[DFT-r2SCAN] Sc5Bi3 [P63/mcm]: average Bader volume of Sc = 15.1 Å^3, average Bader volume of Bi = 39.8 Å^3
[DFT-r2SCAN] Hf2ZrC3 [Pnma]: Im ε_inter at ħω = 3 eV = 10, Im ε_inter at ħω = 5 eV = 9.2